Ba3Co10O17 (R-3m) / r²SCAN+rVV10 / bulk modulus: 130 GPa
Nb₈WMo₇O₃₂ (#42) / r²SCAN+U / bulk modulus: 198 GPa
La₄Mg (#139) / r²SCAN / bulk modulus: 27 GPa
Nb₃₆PtSi₂₃ (#25) / r²SCAN / bulk modulus: 205 GPa
Rh₆ZnIn₅ (#65) / r²SCAN / bulk modulus: 175 GPa
Mg₂₆SiSe₂₇ (#225) / r²SCAN / bulk modulus: 66 GPa
Si₂Te (#59) / r²SCAN+rVV10 / bulk modulus: 37 GPa
BaIr₂O₆ (#146) / r²SCAN / bulk modulus: 89 GPa